{"compound": "amorphous Sb15Ge9Te56S20", "method": "r²SCAN+rVV10", "remark": "a learned potential made the glass; its conductivities tend to be high", "Cahill-Pohl minimum thermal conductivity at 300 K [W/mK]": 0.25, "Cahill-Pohl minimum thermal conductivity at high temperature [W/mK]": 0.25, "longitudinal acoustic velocity [km s⁻¹]": 2.25, "transverse sound velocity [km s⁻¹]": 1.22}
{"compound": "a-Hf12.5Al25O62.5", "system": "Cu_{i}", "method": "HSE06", "remark": "this method failed its lab check; a learned potential made the glass; the carrier often lies away from the defect", "site-to-site standard deviation of the ε(+3/+2) transition level relative to the valence band maximum [eV]": 0.34, "site-to-site standard deviation of the ε(+1/0) transition level relative to the valence band maximum [eV]": 0.26, "site-to-site standard deviation of the ε(0/-1) transition level relative to the valence band maximum [eV]": 0.47}